First-principles data

r2SCAN+rVV10 with HSE06 band edges gives Pbcm TlF(100) on Fd-3m Si(110) a valence band offset (film relative to the substrate) of -1.57 eV and a conduction band offset (film relative to the substrate) of 0.814 eV. r2SCAN+rVV10 with HSE06 band edges predicts that a cubic BaO (100)/cubic BP (100) stack has a valence band offset (film relative to the substrate) of -2.28 eV and a conduction band offset (film relative to the substrate) of -1.00 eV. r2SCAN+rVV10 with HSE06 band edges gives Fd-3m ZnGa2O4(110) on Pm-3m RbAu(110) a valence band offset (film relative to the substrate) of -3.97 eV and a conduction band offset (film relative to the substrate) of 0.264 eV. r2SCAN+rVV10 with HSE06 band edges gives Fm-3m RbH(100) on C2/m Ga2O3(100) a valence band offset (film relative to the substrate) of 1.65 eV and a conduction band offset (film relative to the substrate) of 1.39 eV.